DFT results

With DFT (PBEsol), we obtain for CaSb2O6 [P-31m, No. 162] (using the PbSb2O6 cell parameters) a mean NN distance of 2.079 Å and an avg. NN distance at the Ca site (6 neighbors) of 2.519 Å.
Calculations on ZnHgSeTe [R3m, No. 160] (using the CdHgSeTe cell parameters) with DFT (PBEsol) yield a mean NN distance of 2.688 Å and an avg. NN distance at the Zn site (4 neighbors) of 2.679 Å.
With DFT (PBEsol), we obtain for RbYS2 [R-3m, No. 166] (using the KYS2 cell parameters) a mean NN distance of 2.833 Å and an avg. NN distance at the Rb site (6 neighbors) of 3.181 Å.
Calculations on Lu [P63/mmc] (+2% uniaxial strain along [0001], other dimensions held) with DFT (PBEsol) yield a mean NN distance of 3.375 Å, a minimum first-shell distance around Lu of 3.375 Å and a maximum first-shell Lu–neighbour separation r_max of 3.443 Å.
Calculations on YAlN2 [P3m1, No. 156] (under biaxial strain of +3% in the (0001) plane, other dimensions fixed) with DFT (PBEsol) yield a mean NN distance of 2.010 Å, a minimum first-shell distance around Al of 1.874 Å and a maximum first-shell Al–neighbour separation r_max of 2.115 Å.
With DFT (PBEsol), we obtain for LaAg3B2 [P6/mmm] (on the lattice of LaRh3B2) a mean NN distance of 2.367 Å and an avg. NN distance at the Ag site (4 neighbors) of 2.215 Å.
Calculations on B1 ZrN (shear strain of +1.5% between the [110] and [001] directions) with DFT (PBEsol) yield a mean NN distance of 2.276 Å, a minimum first-shell distance around N of 2.276 Å and a maximum first-shell N–neighbour separation r_max of 2.276 Å.
Calculations on TaVC2 [P-3m1, No. 164] (using the MoVC2 cell parameters) with DFT (PBEsol) yield a mean NN distance of 2.109 Å and an avg. NN distance at the Ta site (6 neighbors) of 2.217 Å.
Calculations on Ti2CuGa [I4/mmm, No. 139] (using the Ti2CuAl cell parameters) with DFT (PBEsol) yield a mean NN distance of 2.731 Å and an avg. NN distance at the Ga site (12 neighbors) of 2.749 Å.
With DFT (PBEsol), we obtain for BaPb2As2 [P-3m1] (on the lattice of BaCd2As2) a mean NN distance of 2.898 Å and an avg. NN distance at the Pb site (4 neighbors) of 2.959 Å.
With DFT (PBEsol), we obtain for K [Im-3m] (remark: doubtful) a mean NN distance of 4.512 Å, an a-axis length of 5.209 Å and an avg. NN distance at the K site (8 neighbors) of 4.512 Å. Measurements on K (Im-3m) find a = 5.24 Å (bcc).
Calculations on HfZrNb2N4 [P-6m2, No. 187] (using the HfTaNb2N4 cell parameters) with DFT (PBEsol) yield a mean NN distance of 2.191 Å and an avg. NN distance at the Zr site (6 neighbors) of 2.250 Å.
With DFT (PBEsol), we obtain for GeIn [Pm-3m, No. 221] (using the PdIn cell parameters) a mean NN distance of 2.812 Å and an avg. NN distance at the Ge site (8 neighbors) of 2.812 Å.
Calculations on B2 MgAg [Pm-3m] (+4.5% biaxial strain in the (001) plane, other dimensions held) with DFT (PBEsol) yield a mean NN distance of 2.930 Å, a minimum first-shell distance around Mg of 2.930 Å and a maximum first-shell Mg–neighbour separation r_max of 2.930 Å.
With DFT (PBEsol), we obtain for B32 LiZn (shear strain of +5.4% between the [001] and [110] directions) a mean NN distance of 2.552 Å, a minimum first-shell distance around Li of 2.545 Å and a maximum first-shell Li–neighbour separation r_max of 2.699 Å.
Calculations on TaTiC2 [P-4m2, No. 115] (using the TaSiC2 cell parameters) with DFT (PBEsol) yield a mean NN distance of 1.989 Å and an avg. NN distance at the Ti site (4 neighbors) of 1.983 Å.
With DFT (PBEsol), we obtain for hexagonal La2O3 [P-3m1, No. 164] (-3.6% strain along [0001], no Poisson relaxation) a mean NN distance of 2.407 Å, a minimum first-shell distance around O of 2.344 Å and a maximum first-shell O–neighbour separation r_max of 2.660 Å.
Calculations on TaVN2 [P-6m2, No. 187] (using the TaNbN2 cell parameters) with DFT (PBEsol) yield a mean NN distance of 2.196 Å and an avg. NN distance at the V site (6 neighbors) of 2.175 Å.
Calculations on zinc-blende ZnSe (under biaxial strain of -2.4% in the (001) plane, other dimensions fixed) with DFT (PBEsol) yield a mean NN distance of 2.399 Å, a minimum first-shell distance around Zn of 2.399 Å and a maximum first-shell Zn–neighbour separation r_max of 2.399 Å.
Calculations on IrPtSi2 [P4/mmm, No. 123] (using the IrPtAl2 cell parameters) with DFT (PBEsol) yield a mean NN distance of 2.622 Å and an avg. NN distance at the Si site (12 neighbors) of 2.716 Å.
Calculations on tetragonal YC2 [I4/mmm] (+0.75% shear strain between [001] and [100]) with DFT (PBEsol) yield a mean NN distance of 1.675 Å, a minimum first-shell distance around Y of 2.424 Å and a maximum first-shell Y–neighbour separation r_max of 2.648 Å.
Calculations on AlPt [Pm-3m, No. 221] (using the ScPt cell parameters) with DFT (PBEsol) yield a mean NN distance of 2.824 Å and an avg. NN distance at the Al site (8 neighbors) of 2.824 Å.
With DFT (PBEsol), we obtain for MgZn2S3 [I-4m2, No. 119] (using the CdZn2S3 cell parameters) a mean NN distance of 2.372 Å and an avg. NN distance at the Mg site (4 neighbors) of 2.454 Å.
With DFT (PBEsol), we obtain for TiWAl2 [P4/mmm] (on the lattice of TiCuAl2) a mean NN distance of 2.675 Å and an avg. NN distance at the W site (12 neighbors) of 2.733 Å.
Calculations on rock-salt CaS [Fm-3m, No. 225] (under biaxial strain of +1.6% in the (111) plane, other dimensions fixed) with DFT (PBEsol) yield a mean NN distance of 2.851 Å, a minimum first-shell distance around Ca of 2.851 Å and a maximum first-shell Ca–neighbour separation r_max of 2.851 Å.
Calculations on TaWTiRu [F-43m] (on the lattice of TaWMoRu) with DFT (PBEsol) yield a mean NN distance of 2.716 Å and an avg. NN distance at the Ti site (8 neighbors) of 2.716 Å.
With DFT (PBEsol), we obtain for AlCu3 [Pmmm, No. 47] (using the NiCu3 cell parameters) a mean NN distance of 2.484 Å and an avg. NN distance at the Al site (12 neighbors) of 2.504 Å.
With DFT (PBEsol), we obtain for rock-salt LiCl (under biaxial strain of +3.6% in the (001) plane, other dimensions fixed) a mean NN distance of 2.530 Å, a minimum first-shell distance around Li of 2.530 Å and a maximum first-shell Li–neighbour separation r_max of 2.621 Å.
Calculations on Ba2LaIrO6 [R-3, No. 148] (using the Ba2LaTaO6 cell parameters) with DFT (PBEsol) yield a mean NN distance of 2.183 Å and an avg. NN distance at the Ir site (6 neighbors) of 1.979 Å.
Calculations on TiAlN2 [I-42d, No. 122] (using the GaAlN2 cell parameters) with DFT (PBEsol) yield a mean NN distance of 1.903 Å and an avg. NN distance at the Ti site (4 neighbors) of 1.960 Å.
With DFT (PBEsol), we obtain for AlBAs2 [R3m, No. 160] (under biaxial strain of +1.6% in the (0001) plane, other dimensions fixed) a mean NN distance of 2.198 Å, a minimum first-shell distance around As of 2.081 Å and a maximum first-shell As–neighbour separation r_max of 2.477 Å.
With DFT (PBEsol), we obtain for ordered Ga0.5Al0.5N [P4/nmm, No. 129] (using the ScAlN2 cell parameters) a mean NN distance of 2.066 Å and an avg. NN distance at the Ga site (6 neighbors) of 2.162 Å.